Calculated properties

Formula & Case & Theory & Mean bond length from Hf to the ligand's carboxyl O [Å] & Mean bond length from Hf to hydroxide [Å] & Mean bond length from Hf to water [Å] & Number of hydrogen bonds donated to the outer waters & Number of hydrogen bonds accepted from the outer waters \\
\hline
[Hf(C2H3O2)(OH)4(H2O)]⁻ dissolved in water & octahedral, singlet, ligand bound by 1 carboxyl O; ligand, in any protonation state: acetate & B3LYP-D4/C-PCM with 12 explicit outer waters & 2.200 & 2.063 & 2.322 & 4 & 8 \\